## rock-salt TaC in Fm-3m, O substituting for C, 1 in 16
r2SCAN results
density of states within about 0.4 eV of the Fermi energy: 0.284 states/eV per atom

## rhombohedral BiNaSSe in R3m
PBEsol results
remark: without LO-TO splitting
top zone-centre optical mode: 223 cm^-1

## Ru2PtNi2Al5 in P4/mmm, (110) surface, 4.3 Å film
r2SCAN+rVV10 results
vacuum work function: 4.90 eV

## monoclinic Ga$_{3}$In$_{2}$AlAs$_{6}$ in Cm
PBEsol results
highest phonon frequency at q = 0 for the cell used in the calculation: 353.9 cm^-1
mixing enthalpy with respect to R3m InGaAs$_{2}$ and R3m AlGaAs$_{2}$: -1.766 meV atom⁻¹

## LiNbO3-type lithium tantalate, neutral Li on the Ta site, 40-atom cell
r2SCAN results
total spin moment per cell: 4 Bohr magnetons
largest single-site spin moment (m$_{max}$): 0.784 Bohr magnetons

## SnSb2Se2Te2 in R-3m
PBEsol results
density of states within about 0.4 eV of the Fermi energy: 0.392 states/eV per atom

## ZnBi2Se4, As substituting for Se (next to 3 Zn) in a sheet, 25% As
r2SCAN results
remark: doubtful
total spin moment per cell: 0.113 Bohr magnetons
largest single-site spin moment (m$_{max}$): 0.024 Bohr magnetons

## orthorhombic HgCd$_{2}$SSe$_{2}$ in Imm2
Stillinger-Weber (force field) results
modulus of rigidity (Hill average): 29.10 GPa
Hill Young's modulus E$_{H}$: 74.53 GPa
Poisson's ratio (Hill): 0.281
longitudinal sound velocity v$_{l}$ (polycrystalline): 3.876 km/s
S-wave velocity of the polycrystalline material: 2.141 km/s
elastic Debye temperature θ$_{D}$: 237.2 K